{"formula": "Na3CeSm2S6", "sg": "C2/m, #12", "xc": "r2SCAN", "site moments without the 4f moments of Sm (Ce) [μB]": 0.99}